{"compound": "SrLaAgIn(110)", "space_group": "F4̄3m", "system": "8.2 Å slab", "method": "SevenNet-l3i5 (machine-learned potential)", "γ_surf [J/m²]": 0.4}
{"compound": "Mg₃Y₂Au₄(101̄0)", "space_group": "P3̄m1", "system": "8.2 Å slab", "method": "DFT (PBEsol)", "remark": "doubtful: the cells may differ in a second way, such as a distortion that only some of them made, so their differences needn't come from the stated change", "γ_surf [J/m²]": 1.1}
{"compound": "SrSn₂Ge₂(112̄0)", "space_group": "P3̄m1", "system": "9.6 Å slab", "method": "HSE12s+SOC", "remark": "doubtful: it includes the strain energy of another functional's geometry", "γ_surf [J/m²]": 0.5}
{"compound": "Y₂Au₂Pb(100)", "space_group": "P4₂/mnm", "system": "7.9 Å slab", "method": "DFT (PBEsol)", "γ_surf [J/m²]": 1.3}
{"compound": "Li₂RaSiS₄(100)", "space_group": "I4̄2m", "system": "9.9 Å slab", "method": "r2SCAN meta-GGA", "γ_surf [J/m²]": 0.5}
{"compound": "Mg3Y3Rh2Zn", "space_group": "P-62m", "system": "(10-10) surface, 6.4 Å film", "method": "DFT (PBEsol)", "γ_surf [J/m²]": 1.3}
{"compound": "CaNiAsN(100)", "space_group": "P4/nmm", "system": "7.3 Å slab", "method": "r²SCAN+rVV10", "γ_surf [J/m²]": 1.4}
{"compound": "Co(0001)", "space_group": "R3̄m", "system": "6.7 Å slab", "method": "DFT (PBEsol)", "γ_surf [J/m²]": 2.6, "experiment": "Co (Fm-3m): mean surface energy = 2.282 J/m² (high temperature, near melting point)"}